Calculated properties

Task: estimate the result of a mean-field microkinetic model on r²SCAN+rVV10//rev-vdW-DF2 (worse than guessing on published processes) for thermal atomic layer deposition of Ni on Ni(111) using Ni(tmeda)Cl$_{2}$ followed by HCOOH (doses: 10 Pa for 2 s then 100 Pa for 10 s, with 5 s purges, tmeda: tetramethylethylenediamine) (remark: this model missed its lab check; the model has no sink for the precursor's carbon, so any that stays limits growth; the precursor may be bound too weakly, as this method favours another spin).
Answer: ALD window start temperature (temperature scan 50 to 400 °C) 325 °C

Q: What does r²SCAN+rVV10 give for the etch step (*N)2HfF2 + HCl(g) → (*N)HfClF2 + *NH (HCl breaking the Hf-N back bond; once the site has reacted with 1 HF; Hf in place of the reacting Si atom; the site also has a dative bond to *NH; the site also has a dative bond to *NH2) on β-Si$_{3}$N$_{4}$(0001) surface with 6.0 NH$_{2}$ groups and 6.0 NH groups per nm² (1.50 nm² cell) (remark: a proton is already shared or passed in the adsorbed state)?
A: The zero-point energy correction to the adsorption energy prior to reaction is 0.16 eV.

Task: estimate the r²SCAN+rVV10 result for the etch step (*N)2(*NH)GaF → the surface without it + GaF(g) (GaF leaving; once the site has reacted with 1 HF) on clean (10$\bar{1}$0) facet of GaN (0.99 nm² cell).
Answer: calculated electronic gap of the starting thin slab model, counting surface states 1.98 eV and calculated band gap E$_{g}$ of the thin slab after reaction (surface states included, any gas-phase product removed) 0.50 eV

Task: estimate the HSE06-D3(BJ)//r²SCAN+rVV10 result for the reaction O-H* + SiMe(OMe)3 + MeNH2 → O-SiMe(OMe)2* + MeOH + MeNH2 (first ligand exchange) on α-cristobalite SiO2(101) with 4.9 single silanols per nm² (1.63 nm² cell) (remark: not checked against measurements).
Answer: binding energy of both co-adsorbed molecules before reaction, negative if bound -1.90 eV, ΔE from infinitely separated reactants to infinitely separated products -0.67 eV, energy of the separated products relative to the separated reactants for the best site identified -0.94 eV, relative energy of the adsorbed product state before desorption (separated reactants = 0) -1.74 eV and combined desorption energy of both gaseous products 1.07 eV